First-principles data

## KScS2 (P-3m1)
BEEF-vdW results
elastic constant C13: 19.32 GPa
elastic constant C33: 100.8 GPa
elastic constant C44: 23.13 GPa
Poisson's ratio (Hill average): 0.245
longitudinal speed of sound in a polycrystal: 5.760 km/s
transverse speed of sound in a polycrystal: 3.348 km/s

## MgHgSi2P4 (#82)
GGA-PBEsol results
elastic constant C13: 65.72 GPa
elastic constant C33: 102.4 GPa
elastic constant C44: 50.07 GPa
Poisson's ratio (Hill average): 0.300
longitudinal speed of sound in a polycrystal: 5.674 km/s
transverse speed of sound in a polycrystal: 3.030 km/s